| formula | symmetry | functional | result |
|---|---|---|---|
| PbAm3I8 | P3m1 | r2SCAN+rVV10 | magnetization 0.48 T |
| Ba3Pt2Ag4 | C2/m | DFT (r2SCAN) | calculated fundamental gap including spin–orbit effects 0.00 eV |
| LiPuAsO | P4/nmm | DFT (r2SCAN) | DOS at EF with SOC 0.43 per eV per atom |
| La4Ir2Br | R-3m | r2SCAN+rVV10 | reflection dip wavelength λ_dip 510 nm; dip reflectance 24 % |
| Hf2Nb2C3 | C2/m | DFT (r2SCAN) | C11 379 GPa; C12 119 GPa; C13 144 GPa; C22 431 GPa; C23 103 GPa; C33 426 GPa |
| Cs3TlO3 | C2/m | r2SCAN+rVV10 shifted to the HSE06 gap | real part of the refractive index at 589 nm with the electric field 38° off the a axis 1.92; real part of the refractive index for E ∥ b at 589 nm 2.03; refractive index at 589 nm at 50° to the c axis 2.04 |
| AcTiO3Cl | C2/m | DFT (r2SCAN) | EFG tensor eigenvalue Vzz for Cl -1.12 ×10²¹ V/m²; Cl-site field-gradient asymmetry parameter 1; magnitude of e²qQ/h at the Cl site 2.21 MHz; highest-frequency Cl NQR line 1.27 MHz |
| Sr2NiPtIn4 | Amm2 | DFT (r2SCAN) | L* (CIELAB colour) 77; CIELAB a* 0.00; CIE 1976 b* coordinate -2; CIE 1976 a,b chroma 2 |
| Ge4Te3S | P2/c | r2SCAN+rVV10 | CBM effective mass 0.14 m_0 |
| SrIn(BF4)F2 | P1 | r2SCAN+rVV10 | dE_g/dP 152 meV/GPa; calculated volumetric deformation potential of the energy gap -2.35 eV; calculated rate of change of the minimum vertical gap with the natural logarithm of volume -2.66 eV; bulk modulus of elasticity 15.4 GPa |
| C12H19BiN2O4S | Pc | r2SCAN+rVV10 | bulk-to-shear modulus ratio 2.10; compressional wave velocity 2.60 km s⁻¹; transverse wave speed cT 1.40 km s⁻¹; average speed of sound 1.57 km s⁻¹; Debye temperature (ΘD) 215 K; amorphous limit of the lattice thermal conductivity 0.64 W m-1 K-1 |
| SrCa8Pd6 | R-3 | DFT (r2SCAN) | ρλ along the worst axis 30.5 ×10⁻¹⁶ Ω m² |